PBE gives Pd7PtGe4Si4 (Pm) a N(E) within ~0.4 eV of E_F of 0.272 states/eV per atom.
PBE predicts that neutral interstitial B in hcp Ag (-0.75% biaxial strain in the (0001) plane, 36-atom supercell) has a N(E) within ~0.4 eV of E_F of 0.282 states/eV per atom.
optB88-vdW gives LaCo2Ni2Zn (Ama2) a N(E) within ~0.4 eV of E_F of 1.051 states/eV per atom, a DOS spin polarization near E_F of -44.37 % and a largest single-site spin moment (m_max) of 1.019 μ_B.
PBEsol predicts that B substituting for C (next to 6 Ta) in ZrTa2C3 (P-3m1) (16.7% B) has a N(E) within ~0.4 eV of E_F of 0.276 states/eV per atom.
LDA gives a P dopant on a Si site (site 6 of 8) in SnSi2 (Cm) (P doping level: 12.5%) a N(E) within ~0.4 eV of E_F of 0.169 states/eV per atom.
WC gives a neutral Ge-on-Si antisite in Ge2SiC (P-4m2) (32-atom cell) a N(E) within ~0.4 eV of E_F of 0.078 states/eV per atom.
revPBE gives Rh2Al5 (P63/mmc) a N(E) within ~0.4 eV of E_F of 0.172 states/eV per atom.
PBE+D3(BJ) gives As substituting for S (next to 3 Zr) in ZrMoS4 (P-6m2) (1 in 16) a N(E) within ~0.4 eV of E_F of 0.303 states/eV per atom.